Computed values

Crystal; Space group; Theory; Formation enthalpy [eV/atom]
Ir5Al; P4/mmm; PET-OMat-S (machine-learned potential); 0.1
FeNi2S4; C2/m; DFT-PBEsol; -0.5